Computed values

Pb5Sn2Te7 (Immm) by DFT (LDA) (remark: doubtful) -> directional harmonic mean hole mass ⟨1/mh*⟩⁻¹ 0.081 mₑ
SnCd2HgS4 (I-42m) by rMS-RPBEl -> directional harmonic mean hole mass ⟨1/mh*⟩⁻¹ 1.121 mₑ, 50th-percentile optical transition energy 4.595 eV
Pb4CdS5 (Immm, No. 71) by DFT (PBEsol) -> directional harmonic mean hole mass ⟨1/mh*⟩⁻¹ 0.359 mₑ
FrTlMnF5 (Pmmm, No. 47) by hybrid DFT (HSE06) -> directional harmonic mean hole mass ⟨1/mh*⟩⁻¹ 2.541 mₑ, arithmetic mean of the Voigt and Reuss shear moduli 9.53 GPa, Young's modulus E in the Hill approximation 24.92 GPa, largest atomic spin magnetic moment 3.464 μB, Poisson's ratio from the Hill-averaged bulk and shear moduli 0.308, polycrystalline longitudinal elastic wave velocity vl 2.492 km s⁻¹
PoSe2 (C2/m, No. 12) by DFT (LDA) (remark: doubtful) -> directional harmonic mean hole mass ⟨1/mh*⟩⁻¹ 0.248 mₑ
SbGaO3 (Cm, No. 8) by DFT (PBEsol) (remark: doubtful) -> directional harmonic mean hole mass ⟨1/mh*⟩⁻¹ 1.321 mₑ
WMoSSe3 (Pm, No. 6), +1.6% uniaxial strain along [010] by rev-vdW-DF2 -> directional harmonic mean hole mass ⟨1/mh*⟩⁻¹ 0.888 mₑ, energy difference ΔE with respect to the unstrained lattice 2.684 meV per atom, uniaxial stress (tension positive) 2.747 GPa
21R-SiC (R3m, No. 160), +4.5% shear strain between [1-100] and [11-20] by DFT (PBEsol) -> directional harmonic mean hole mass ⟨1/mh*⟩⁻¹ 0.638 mₑ, energy difference ΔE with respect to the unstrained lattice 12.40 meV per atom, shear stress τ 8.524 GPa [measured: unstrained SiC (6H, P63mc): hole mass 1 m_e]